Simulation summary

HgCrBr3 (R-3, no. 148); r2SCAN+U+rVV10; per-atom electron population of the occupied Hg(5d) states: 10; DOS-weighted average of E − E_VBM over occupied Hg 5d states: -5.08 eV; per-atom electron population of the occupied Cr(3d) states: 4.6; DOS-weighted average of E − E_VBM over occupied Cr 3d states: -3.84 eV; per-atom electron population of the occupied Br(4p) states: 5.3; DOS-weighted average of E − E_VBM over occupied Br 4p states: -3.75 eV
ScCoSi3 (Cmmm, no. 65); r²SCAN; imaginary part of the dielectric constant due to interband transitions at 3 eV: 17; imaginary part of the dielectric constant due to interband transitions at 5 eV: 13
CuZnSn2As4 (I-4, no. 82); r2SCAN+rVV10; dNN(Cu–As): 2.35 Å; dNN(Zn–As): 2.45 Å; dNN(Sn–As): 2.62 Å
RuIrS4 (P2_1/c, no. 14); HSE; theoretical energy band gap: 0.00 eV
C11H12O4 (P-1, no. 2); r2SCAN+rVV10; per-atom electron population of the occupied C(2p) states: 2.7; DOS-weighted average of E − E_VBM over occupied C 2p states: -5.33 eV; per-atom electron population of the occupied H(1s) states: 0.7; DOS-weighted average of E − E_VBM over occupied H 1s states: -5.35 eV; per-atom electron population of the occupied O(2p) states: 4.4; DOS-weighted average of E − E_VBM over occupied O 2p states: -4.31 eV
RbLiMgS2 (I-4m2, no. 119); r²SCAN; valence-band hole effective mass within the ab plane: 1.9 m_e; c-axis hole effective mass: 1.1 m_e
Ca5YTe6 (C2/m, no. 12); r2SCAN+rVV10; volume-normalised absorption cross-section of a small spherical particle in water over 400–700 nm: 1.5 μm²/μm³; volume-normalised absorption cross-section of a small spherical particle in water over 700–1350 nm: 3.3 μm²/μm³
Sc2CoCuGa4 (Amm2); r²SCAN; reflectance at a wavelength of 450 nm: 50 %; reflectance at a wavelength of 550 nm: 52 %; reflectance at a wavelength of 633 nm: 54 %; reflectance at a wavelength of 650 nm: 54 %
Ag2F5 (P-1); r²SCAN; DOS effective mass md* of the conduction band: 1.9 m_e; effective density of states for electrons at T = 300 K: 6.4e+19 cm⁻³; splitting between the lowest CB and the next like-spin CB: 0.23 eV; exchange splitting between the conduction band minima of the two spin channels: 0.10 eV; hole mass: 2.8 m_e; mh* (DOS): 2.1 m_e
CuInV4S8 (I-4m2, no. 119); r²SCAN; valence-band hole effective mass within the ab plane: 4.3 m_e; c-axis hole effective mass: 37 m_e
C12H12MnN10O2S2 (P2_1/c, no. 14); r2SCAN+rVV10; electric field gradient Vzz at Mn: -2.66 ×10²¹ V/m²; Mn quadrupolar asymmetry parameter ηQ: 0.75; modulus of the manganese nuclear quadrupole coupling e²Qq/h: 21.3 MHz; highest NQR transition frequency for Mn: 5.86 MHz; electric field gradient Vzz at O: -13.7 ×10²¹ V/m²; O quadrupolar asymmetry parameter ηQ: 0.76
Hf2NbC2 (C2/c); r²SCAN; density of states at the Fermi energy: 0.36 per eV per atom
Rb2NiNp3O12 (C2/m); r2SCAN+U; distance to the convex hull: 61 meV atom⁻¹; mass per unit volume: 6.11 g/cm3
Zn3MnF8 (Cm, no. 8); r2SCAN+U; mean atoms-in-molecules (AIM) charge on Zn: 1.53 e; mean atoms-in-molecules (AIM) charge on Mn: 1.66 e; mean atoms-in-molecules (AIM) charge on F: -0.78 e
Y2MgNi2 (Immm); r²SCAN; density of states at the Fermi energy: 0.69 per eV per atom
LaRhIrP2 (P4/nmm, no. 129); r²SCAN; ρλ along the worst axis: 35.0 ×10⁻¹⁶ Ω m²
C14H12O3 (P-1); r2SCAN+rVV10; mean atoms-in-molecules (AIM) charge on C: 0.17 e; mean atoms-in-molecules (AIM) charge on H: 0.11 e; mean atoms-in-molecules (AIM) charge on O: -1.22 e
Sr2CaAsN (Imma, no. 74); r2SCAN+rVV10 shifted to the HSE06 gap; theoretical excess of the optical onset over the energy gap: 0.15 eV; photon energy hν at the 10 per micron onset of direct absorption: 2.56 eV; direct optical absorption coefficient α at λ = 589 nm: 2.6 per μm; ideal solar conversion efficiency of a 0.5 micron thick PV cell without phonon-assisted absorption: 27.5 %
ScRuPtZn (Pmmm); r²SCAN; reflectance at a wavelength of 450 nm: 52 %; reflectance at a wavelength of 550 nm: 55 %; reflectance at a wavelength of 633 nm: 51 %; reflectance at a wavelength of 650 nm: 50 %
Pd14AgAu (Amm2, no. 38); HSE; theoretical energy band gap: 0.00 eV
Na2CeTiCl8 (P2/m, no. 10); r2SCAN+U+rVV10; magnetization M: 0.17 μB/atom
Y2Ni5Ga4 (Fmmm, no. 69); r²SCAN; ρλ along the worst axis: 21.1 ×10⁻¹⁶ Ω m²; transport spin polarization: 1 %
Y2TiRh4P3 (P-4m2, no. 115); r²SCAN; average interband contribution to Im(ε) in the 800–2500 nm range: 25
ZnAlMoO4 (Cmcm); r2SCAN+U; Pugh's ratio B/G: 2.88; P-wave velocity VP: 7.20 km s⁻¹; vt: 3.51 km s⁻¹; mean acoustic wave velocity: 3.94 km s⁻¹; Debye temperature: 523 K; lower limit of lattice thermal conductivity: 1.6 W/(m K)